Task: estimate the r2SCAN meta-GGA result for a neutral Pt-site vacancy (VPt) (site 4 of 4) in AuPt9Nb2 in P4/mmm, No. 123 (24-atom cell).
Answer: density of states within about 0.4 eV of the Fermi energy 0.474 states/eV per atom